- SnGe2C (R3m): r2SCAN+SOC calculated band gap 0.00 eV